BeTe(110)/Bi12SiO20(110) interface | r2SCAN+rVV10 | separation work: 0.722 J/m² | shortest interatomic distance across the interface: 1.49 Å | potential step due to the interface dipole: 1.17 eV
CuAl(001)/LiAlGe(110) interface | r2SCAN+rVV10 (remark: this method failed a lab check: work of separation) | separation work: 2.02 J/m²
Cu3VS4(100)/Li3N(10-10) interface | r2SCAN+rVV10 | separation work: 1.11 J/m² | shortest interatomic distance across the interface: 1.83 Å | potential step due to the interface dipole: 2.09 eV
P-3m1 TiSe2(0001) on P63/mmc Zr2N2S(0001) | r2SCAN+rVV10 (remark: this method failed a lab check: work of separation) | separation work: 0.635 J/m²